First-principles data

According to r²SCAN, ZrHfGe2O8 in I-4m2 (under biaxial strain of +1.6% in the (100) plane) has a strain energy of 8.839 meV/atom and an average in-plane stress (tensile positive) of 7.337 GPa.
At the PET-MAD-S 1.6 (machine-learned potential) level, Mo2WC3 in Cm (remark: without LO-TO splitting) shows a highest optical phonon frequency at Γ of 606 cm^-1.